First-principles data

PBE run on ordered In1.5Ga0.5O3 (space group R3, No. 146), -1% biaxial strain in the (0001) plane finished: E(ε) − E(0) = 2.704 meV per atom, mean in-plane stress (negative in compression) = -3.300 GPa
MACE-MPA-0 (machine-learned potential) run on SnGeSi2O8 (space group Cmmm) (remark: without LO-TO splitting) finished: highest Γ-point phonon frequency = 870 cm^-1
PBEsol run on Al8Cu2PtRu (space group C222, No. 21) finished: density of states N(E) averaged over approximately E_F ± 0.4 eV = 0.430 states/eV per atom
PBE run on TiSi2O6 (space group C222, No. 21) finished: theoretical direct band gap = 4.131 eV